Calculated properties

formula, symmetry, system, theory, remark, result
hexagonal Sb2Te, -, "Ga dopant on a Sb site (site 2 of 3), 1 in 24", HSE06+D3(BJ), -, average DOS within approximately ±0.4 eV of the Fermi level 0.165 states/eV per atom
SnSbTe3, P2_1/m, "P dopant on a Sb site, 1 in 8", r²SCAN, -, average DOS within approximately ±0.4 eV of the Fermi level 0.387 states/eV per atom
Ta4V2C3, P3m1, "neutral vanadium self-interstitial, 36-atom cell", PBEsol, -, average DOS within approximately ±0.4 eV of the Fermi level 0.465 states/eV per atom
V6IrNi, Pm-3, "Ru dopant on an Ir site, 1 in 4", HSE06, -, average DOS within approximately ±0.4 eV of the Fermi level 0.646 states/eV per atom
CoIrSi4, P4/mmm, "neutral Si-on-Co antisite, 24-atom cell", PBEsol, -, average DOS within approximately ±0.4 eV of the Fermi level 0.261 states/eV per atom
La4Bi2AsN2, C2/m, "In dopant on a Bi site, 1 in 6", PBEsol, -, average DOS within approximately ±0.4 eV of the Fermi level 0.294 states/eV per atom
LaIr2B2N, I4/mmm, -, r²SCAN+D3(BJ)+SOC, -, average DOS within approximately ±0.4 eV of the Fermi level 0.183 states/eV per atom
Ag8As, I4/mmm, -, r²SCAN+SOC, -, average DOS within approximately ±0.4 eV of the Fermi level 0.282 states/eV per atom
infinite-layer SrCuO2, P4/mmm, "Bi dopant on a Cu site, 1 in 8", HSE06, doubtful: the cell isn't fully relaxed, average DOS within approximately ±0.4 eV of the Fermi level 0.137 states/eV per atom
Y2AgGa9, P4/mmm, "neutral interstitial H, 24-atom cell", HSE06, -, average DOS within approximately ±0.4 eV of the Fermi level 0.266 states/eV per atom
ordered Ba0.5Sr0.25Ca0.25, F-43m, "neutral antisite Ba on the Sr sublattice, 32-atom cell", LDA, -, average DOS within approximately ±0.4 eV of the Fermi level 1.253 states/eV per atom
Fe5CoNi4, P4/mmm, "Li dopant on a Ni site (site 2 of 2), 25% Li", r²SCAN, -, average DOS within approximately ±0.4 eV of the Fermi level 0.655 states/eV per atom; spin polarization ratio near the Fermi energy -61.13 %; net μ_spin per cell 17.39 μB; maximum local spin moment 2.876 μB
Ti2NbSn, P4/mmm, "Mo dopant on a Ti site, 1 in 16", HSE06, -, average DOS within approximately ±0.4 eV of the Fermi level 0.588 states/eV per atom
CuNi5Sb2, I4/mmm, -, r²SCAN, -, "average DOS within approximately ±0.4 eV of the Fermi level 0.742 states/eV per atom; E_mix (ref. Ni3Sb and Cu3Sb, both Pm-3m) 10.49 meV atom⁻¹"
Ca5Cu2In, Fmmm, -, LDA, -, average DOS within approximately ±0.4 eV of the Fermi level 0.696 states/eV per atom
LaNiIn, P31m, "Au dopant on a Ni site (6-fold site), 1 in 9", PBEsol, -, average DOS within approximately ±0.4 eV of the Fermi level 0.701 states/eV per atom